Computed values

Na(ClO₂)F₂ in #63; r2SCAN shifted to the HSE06 gap; threshold energy for direct absorption of 1 per micrometer: 5.00 eV; calculated E_onset − Eg: 0.02 eV; threshold energy for direct absorption of 10 per micrometer: 5.03 eV; direct optical absorption coefficient α at λ = 589 nm: 0.00 per μm; limiting efficiency of a 0.5-micrometre-thick solar cell based on the direct absorption spectrum: 0.0 %